* dibismuth trisulfate (space group C2/c, no. 15): r²SCAN bulk modulus B0 40 GPa
* CsBeVTe3 (space group P21/m, no. 11): r2SCAN+rVV10 E_f -0.72 eV per atom
* CrRh6Pt (space group P4/mmm, no. 123): r²SCAN DOS at EF with SOC 0.97 per eV per atom, binding energy per atom relative to free atoms (SOC included) 5.12 eV per atom
* HfTiRh (space group I4mm, no. 107): r²SCAN optical dielectric constant (real part, 633 nm) 4.5, imaginary part of the relative permittivity at 633 nm 30
* La2HfPt4Ge3 (space group P-4m2, no. 115): r²SCAN CIELAB lightness L* 71, CIELAB a* (+ red, − green) 3, CIELAB b* -1, CIELAB chroma C* 3
* NaLi2MnH6 (space group R3): r²SCAN zz component of the Na electric-field-gradient tensor in its principal axis system 0.94 ×10²¹ V/m², sodium electric field gradient (EFG) asymmetry parameter 0.29, magnitude of e²qQ/h at the Na site 2.37 MHz, highest ν_NQR(Na) 1.20 MHz, zz component of the Mn electric-field-gradient tensor in its principal axis system 11.7 ×10²¹ V/m², manganese electric field gradient (EFG) asymmetry parameter 0.26
* La8PtAs3Te4 (space group R-3m, no. 166): r2SCAN+rVV10 zz component of the As electric-field-gradient tensor in its principal axis system -1.47 ×10²¹ V/m², arsenic electric field gradient (EFG) asymmetry parameter 0.78, magnitude of e²qQ/h at the As site 11.0 MHz, highest ν_NQR(As) 6.05 MHz
* KZnAs (space group P63/mmc): r2SCAN+rVV10 shifted to the HSE06 gap ordinary refractive index at 589 nm 3.36, refractive index n in the crystallographic c direction at λ = 589 nm 2.38